DFT results

When a Nb-for-W substitution in WO3 [Pmmn, orthorhombic] (doped at 1 in 8, biaxially strained by -1% in the (100) plane) is calculated with DFT-r2SCAN (remark: doubtful: the moment doesn't fit the electron count, so bands are partly filled on this k-mesh), the net spin magnetisation per cell is 0.807 Bohr magnetons and the largest single-site spin moment (m_max) is 0.058 Bohr magnetons.
We ran DFT-PBEsol on a neutral Mg antisite on the Co site in MgCoGeO4 [Imma, orthorhombic] (supercell of 28 atoms) and found that its net spin magnetisation per cell is 3 Bohr magnetons and its largest single-site spin moment (m_max) is 2.314 Bohr magnetons.
We ran DFT (LDA) on a Fe-for-Mo substitution in 3R-MoTe2 (dopant: Fe, 25%) and found that its net spin magnetisation per cell is 2 Bohr magnetons and its largest single-site spin moment (m_max) is 1.850 Bohr magnetons.
We ran PBE+D3 on a neutral Si vacancy defect in MgZnSiO4 [I2_12_12_1, orthorhombic] (supercell of 28 atoms) and found that its net spin magnetisation per cell is 4 Bohr magnetons and its largest single-site spin moment (m_max) is 0.809 Bohr magnetons.
We ran DFT-r2SCAN on a neutral Al vacancy (site 1 of 2) in Al4TaNb3O16 [Immm] (24-atom cell) and found that its net spin magnetisation per cell is 2.999 Bohr magnetons and its largest single-site spin moment (m_max) is 0.433 Bohr magnetons.
We ran PBE+D3(BJ) on a neutral N self-interstitial in ordered Ga0.2Al0.8N [C2/m, monoclinic] (supercell of 30 atoms) and found that its net spin magnetisation per cell is 1 Bohr magnetons and its largest single-site spin moment (m_max) is 0.280 Bohr magnetons.
When a Te-for-Cl substitution in ordered TiNCl0.5Br0.5 [R3m, rhombohedral] (1-in-4 replacement) is calculated with DFT (LDA) (remark: doubtful: the moment doesn't fit the electron count, so bands are partly filled on this k-mesh), the net spin magnetisation per cell is 0.719 Bohr magnetons and the largest single-site spin moment (m_max) is 0.421 Bohr magnetons.
When a Ca-for-Y substitution in scheelite-type YAsO4 [I4_1/a, tetragonal] (1-in-4 replacement) is calculated with DFT-r2SCAN, the net spin magnetisation per cell is 1 Bohr magnetons and the largest single-site spin moment (m_max) is 0.082 Bohr magnetons.
We ran DFT-r2SCAN on a Bi-for-Ge substitution in In2Ge2O7 [Fd-3m, cubic] (1-in-8 replacement) (remark: doubtful: the moment doesn't fit the electron count, so bands are partly filled on this k-mesh) and found that its net spin magnetisation per cell is 0.889 Bohr magnetons and its largest single-site spin moment (m_max) is 0.164 Bohr magnetons.
We ran DFT-HSE06 on a Tl-for-Hg substitution in Cd2HgTe3 [P3m1, trigonal] (1-in-4 replacement) (remark: doubtful) and found that its net spin magnetisation per cell is 0.500 Bohr magnetons and its largest single-site spin moment (m_max) is 0.102 Bohr magnetons.
When a neutral Si vacancy defect in α-cristobalite SiO2 [P4_12_12, tetragonal] (supercell of 24 atoms) is calculated with DFT-PBE, the net spin magnetisation per cell is 4 Bohr magnetons and the largest single-site spin moment (m_max) is 0.560 Bohr magnetons.
When a neutral Ge vacancy defect (site 2 of 2) in HfGe2SiO8 [P2, monoclinic] (supercell of 24 atoms) is calculated with r2SCAN+rVV10, the net spin magnetisation per cell is 4 Bohr magnetons and the largest single-site spin moment (m_max) is 0.661 Bohr magnetons.
We ran WC on a Se-for-Cl substitution in rock-salt CsCl (1-in-16 replacement) and found that its net spin magnetisation per cell is 1 Bohr magnetons and its largest single-site spin moment (m_max) is 0.877 Bohr magnetons.
When a P-for-O substitution in HCaOCl [P6_3mc, hexagonal] (dopant: P, 25%) is calculated with rSCAN (remark: doubtful: the moment doesn't fit the electron count, so bands are partly filled on this k-mesh), the net spin magnetisation per cell is 0.844 Bohr magnetons and the largest single-site spin moment (m_max) is 0.086 Bohr magnetons.
When a neutral Si vacancy defect (site 1 of 2) in ordered Hf0.5Zr0.5SiO4 [I-4m2, tetragonal] (supercell of 36 atoms) is calculated with DFT (LDA), the net spin magnetisation per cell is 3.999 Bohr magnetons and the largest single-site spin moment (m_max) is 0.695 Bohr magnetons.
We ran DFT-PBEsol on a neutral Fe vacancy in NiFeSb [R3m] (24-atom cell) (remark: doubtful: the moment doesn't fit the electron count, so bands are partly filled on this k-mesh) and found that its net spin magnetisation per cell is 3.742 Bohr magnetons and its largest single-site spin moment (m_max) is 2.949 Bohr magnetons.
When Pb substituting for In in Sc3In2N5 [C2/m] (1 in 6) is calculated with DFT-r2SCAN (remark: doubtful: the moment doesn't fit the electron count, so bands are partly filled on this k-mesh), the net spin magnetisation per cell is 0.778 Bohr magnetons and the largest single-site spin moment (m_max) is 0.113 Bohr magnetons.
When a neutral P vacancy defect in ordered In0.5Al0.5P0.5Sb0.5 [R3m, rhombohedral] (supercell of 28 atoms) is calculated with DFT (LDA) (remark: doubtful), the net spin magnetisation per cell is 0.108 Bohr magnetons and the largest single-site spin moment (m_max) is 0.015 Bohr magnetons.
We ran DFT-PBEsol on a neutral Cs vacancy in CsKF2 [P4/mmm] (32-atom cell) and found that its net spin magnetisation per cell is 1 Bohr magnetons and its largest single-site spin moment (m_max) is 0.081 Bohr magnetons.
We ran DFT-PBE on a neutral V-on-In antisite in wolframite-type InVO4 [P2/c] (24-atom cell) and found that its net spin magnetisation per cell is 2 Bohr magnetons.
When a Se-for-As substitution (site 1 of 2) in Al3P2As [P1, triclinic] (1-in-4 replacement) is calculated with DFT-r2SCAN (remark: doubtful), the net spin magnetisation per cell is 0.331 Bohr magnetons and the largest single-site spin moment (m_max) is 0.010 Bohr magnetons.
We ran PBE0 on a neutral Cd vacancy defect (site 1 of 5) in Cd5HgS5Se [P3m1, trigonal] (supercell of 36 atoms) (remark: doubtful) and found that its net spin magnetisation per cell is 0.497 Bohr magnetons and its largest single-site spin moment (m_max) is 0.064 Bohr magnetons.
We ran mBJ on a N-for-O substitution (site 1 of 6) in ordered In0.5Ga1.5O3 [Cm, monoclinic] (dopant: N, 16.7%) and found that its net spin magnetisation per cell is 1 Bohr magnetons and its largest single-site spin moment (m_max) is 0.621 Bohr magnetons.
When a Sb-for-Co substitution in CoRh2O4 [I4_1/amd, tetragonal] (1-in-4 replacement) is calculated with PBEsol+U (remark: doubtful: the moment doesn't fit the electron count, so bands are partly filled on this k-mesh), the net spin magnetisation per cell is 2.9 Bohr magnetons and the largest single-site spin moment (m_max) is 2.595 Bohr magnetons.
We ran DFT-PBE on a substitutional B impurity in C [Fd-3m, cubic] (1-in-54 replacement) (remark: doubtful) and found that its net spin magnetisation per cell is 0.275 Bohr magnetons and its largest single-site spin moment (m_max) is 0.007 Bohr magnetons.
We ran DFT-PBEsol on a Ge-for-B substitution in AlBN2 [P3m1, trigonal] (1-in-9 replacement) and found that its net spin magnetisation per cell is 0.968 Bohr magnetons and its largest single-site spin moment (m_max) is 0.208 Bohr magnetons.
When a Li-for-Cd substitution (site 4 of 6) in Cd6S5Te [P3m1, trigonal] (dopant: Li, 16.7%) is calculated with r2SCAN+D3(BJ) (remark: doubtful: the moment doesn't fit the electron count, so bands are partly filled on this k-mesh), the net spin magnetisation per cell is 0.576 Bohr magnetons and the largest single-site spin moment (m_max) is 0.311 Bohr magnetons.
We ran RPBE on a Fe-for-Ru substitution in a sheet of RuOCl2 (doped with 25% iron, biaxially strained in-plane by -1%) and found that its net spin magnetisation per cell is 2.315 Bohr magnetons and its largest single-site spin moment (m_max) is 2.972 Bohr magnetons.
We ran DFT (LDA) on a S-for-N substitution (site 3 of 8) in ordered Ge0.5Si2.5N4 [Pm, monoclinic] (1-in-16 replacement) and found that its net spin magnetisation per cell is 1 Bohr magnetons and its largest single-site spin moment (m_max) is 0.083 Bohr magnetons.
We ran TPSS on N substituting for O in cubic BaZrO3 [Pm-3m] (16.7% N) and found that its net spin magnetisation per cell is 1 Bohr magnetons and its largest single-site spin moment (m_max) is 0.546 Bohr magnetons.
We ran DFT-r2SCAN on a neutral O self-interstitial in cubic antiperovskite Na3OCl (supercell of 40 atoms) and found that its net spin magnetisation per cell is 2 Bohr magnetons.
When a neutral P vacancy in Al4As2PSb [Pm] (32-atom cell) is calculated with DFT-PBE (remark: doubtful: the moment doesn't fit the electron count, so bands are partly filled on this k-mesh), the net spin magnetisation per cell is 0.776 Bohr magnetons and the largest single-site spin moment (m_max) is 0.051 Bohr magnetons.